{"compound": "La6Sn2NO", "space_group": "Fm-3m", "system": "F substituting for O, 1 in 4", "method": "HSE06", "density of states within about 0.4 eV of the Fermi level [states/eV per atom]": 0.638}
{"compound": "Y4AsP2", "space_group": "P2_1/m", "system": "Lu_Y center (next to 4 P), 1/16 substitution", "method": "rev-vdW-DF2", "density of states within about 0.4 eV of the Fermi level [states/eV per atom]": 0.586}
{"compound": "BaPtGe3", "space_group": "I4mm", "system": "Fe substituting for Pt, 1 in 5", "method": "r2SCAN+rVV10", "density of states within about 0.4 eV of the Fermi level [states/eV per atom]": 0.365}
{"compound": "TiZr2TaSe8", "space_group": "C2/m", "system": "Br substituting for Se (site 1 of 4), 1 in 16", "method": "rVV10", "density of states within about 0.4 eV of the Fermi level [states/eV per atom]": 0.382}